Computed values

| Formula | Space group | Case | Functional | Remark | Result |
|---|---|---|---|---|---|
| carlfriesite (CaTe₃O₈) | - | - | a photodiode's simulation (drift-diffusion, with HSE06's gap and AMSET on r2SCAN's bands) | - | photodiode 3 dB bandwidth 8.56 GHz; efficiency-bandwidth product 8.56 GHz; photodiode saturation current density 1477.7 A/cm²; QE at 193 nm 100 % |
| Sr2Ga2O5 | Pbam | - | HSE | - | calculated E_g (direct) 3.45 eV |
| trigonal Ba₃Zn₃(TeO₆)(PO₄)₂ | P321, no. 150 | temperature: 300 | HSE | - | c-axis κ_l at T = 300 K obtained by solving the BTE at the HSE06 level 2.16 W/(m K) |
| rhombohedral Ho₆OsO₁₂ | R3̄, no. 148 | - | r²SCAN | - | E_f -3.38 eV atom⁻¹ |
| tetragonal Sn₂Te₃ (111) | P4/nmm, no. 129 | - | r2SCAN+rVV10 | perhaps lowered by a distortion | specific surface energy 0.35 J m-2 |
| monoclinic KAlTi₃O₈ | Cm, no. 8 | - | r²SCAN | - | B_0 150 GPa |
| orthorhombic La₅In₂Te₂ | Cmce, no. 64 | - | r2SCAN+rVV10, for the best-conducting or the mean polarisation | above a zero of ε1 at 0.31 eV that is too damped to count | energy ħω_pl of the lowest plasma resonance (highest-conductivity or mean polarisation) 12.41 eV |
| In2V2O7 | C2/m | - | Boltzmann equation in r2SCAN+U | - | off-diagonal share of the phonon thermal conductivity at 300 K in an r2SCAN+U BTE calculation 11.48 %; mean phonon Γ/ω at 300 K (r2SCAN+U BTE) 3.71 % |
| monoclinic Cu₂InS₃ | Cc, no. 9 | - | r²SCAN | - | average volume per atom 19.8 Å^3/atom |
| monoclinic BaIn₄Se₇ | Pc, no. 7 | - | r2SCAN+rVV10 | - | volumetric mass density 5.21 g/cm3; energy relative to competing phases 36 meV atom⁻¹; cohesive energy of the solid 3.61 eV atom⁻¹ |
| rhombohedral BiInS₂ (0001) | R3̄m, no. 166 | - | r2SCAN+rVV10 | - | ionisation energy 4.63 eV |
| cubic NaPd₆PuO₈ | Pm3̄, no. 200 | - | r²SCAN | - | volumetric mass density 8.83 g/cm3; energy relative to competing phases 25 meV atom⁻¹; cohesive energy of the solid 4.47 eV atom⁻¹; total DOS at the Fermi energy 0.32 per eV per atom |